Compound, Case, Functional, Remark, Result
"bare TaN(100) (cubic, distorted)", "reaction Si(nPr)(OMe)3 → C6H15O3Si* + H* (by C-H scission, on the surface's metal atoms; Si(nPr)(OMe)3 = trimethoxy(propyl)silane), 1.54 nm² cell", RPBE//r2SCAN+rVV10, not checked against measurements; a structure isn't fully relaxed; its electronic state is in doubt; the ideal slab's distortion is peculiar to this cell, reaction energy (from the separated reactants to the adsorbed products) -0.26 eV
(0001)-oriented wurtzite ZnO with a hydroxyl-terminated surface carrying 5.6 bridged OH groups/nm², "reaction MoO2Cl2 → MoO2Cl* + Cl* at a full inhibitor layer of aniline (bound by aniline + OH* → C6H6N* + H2O; 4.9 per nm²), 1.44 nm² cell", rev-vdW-DF2//r2SCAN+rVV10, "not checked against measurements; a surface atom is drawn up, over an unknown barrier; the polar slab has an unscreened field", reaction energy (from the separated reactants to the adsorbed products) 0.68 eV
a-InGaZnO4 with a surface OH coverage of 6.9 per nm², "reaction O-H* + Hf(OtBu)4 → O-Hf(OtBu)3* + tBuOH (Hf(OtBu)4 = tetrakis(tert-butoxo)hafnium), 2.33 nm² cell", ωB97M-V//r2SCAN+rVV10, not checked against measurements; one patch of a glass that a learned potential made; the slab has a lower form, reaction energy (from the separated reactants to the adsorbed products) -2.71 eV; reaction energy (from the separated reactants to the separated products) -2.11 eV; desorption energy of the gaseous product 0.60 eV
"Mo(110)-(2×1)-O (0.5 ML, threefold hollow sites)", "reaction MoO2Cl2 → MoO2Cl* + Cl* at a full inhibitor layer of (dimethylamino)trimethylsilane (bound by SiMe3(NMe2) → SiC3H9* + C2H6N*; 1.1 per nm²), 1.82 nm² cell", rev-vdW-DF2//r2SCAN+rVV10, "not checked against measurements; the inhibitors move aside, over an unknown barrier", reaction energy (from the separated reactants to the adsorbed products) -2.24 eV
"Ge(100)-(2×1), with one H on each dimer atom", "reaction PH2(tBu) → PH(tBu)* + H* (PH2(tBu) = (tert-butyl)phosphine), 1.28 nm² cell", rev-vdW-DF2//r2SCAN+rVV10, not checked against measurements, reaction energy (from the separated reactants to the adsorbed products) -0.31 eV
pristine Cu(100), "reaction Ru(tmm)(CO)3 → Ru(tmm)(CO)2* + CO* (Ru(tmm)(CO)3 = tricarbonyl(trimethylenemethane)ruthenium), 1.01 nm² cell", rev-vdW-DF2//r2SCAN+rVV10, not checked against measurements, "reaction energy (from the separated reactants to the adsorbed products, with the surface annealed) -1.47 eV"
α-cristobalite SiO2(101) with 4.9 Cl per nm², "reaction MoCl5 → MoCl4(Cl)* + Cl* (in which the surface's Si-Cl bond parts, with what it took from the surface in brackets), 1.63 nm² cell", HSE06-D3(BJ)//r2SCAN+rVV10 with a ωB97M-V cluster correction, not checked against measurements, reaction energy (from the separated reactants to the adsorbed products) -0.52 eV
amorphous Si3N4 slab terminated by F (4.3 per nm²) and NH (4.3 per nm²), "reaction Hf(MeCp)2Me(OMe) → Hf(MeCp)2(OMe)* + Me* (opening one of the surface's Si-N bonds; Hf(MeCp)2Me(OMe) = methoxo(methyl)bis(methylcyclopentadienyl)hafnium), 1.16 nm² cell", HSE06-D3(BJ)//r2SCAN+rVV10, not checked against measurements; its edge-sharing tetrahedra may be unusually reactive; one patch of a glass that a learned potential made; the slab has a lower form, reaction energy (from the separated reactants to the adsorbed products) -1.32 eV